Simulation summary

NaCuO2 in C2/m, ion: Na, by: vacancy, directions: 1
functional: r2SCAN (on a learned potential's structures, which DFT didn't relax again where its forces were small, with any size correction from that potential's own relaxations)
migration barrier for vacancy-mediated Na diffusion: 0.09 eV